First-principles data

Crystal  System  Theory  E_surf [J m⁻²]
rutile-type RhO2  (100) slab, 11.2 Å film  SevenNet-l3i5 (machine-learned potential)  1.45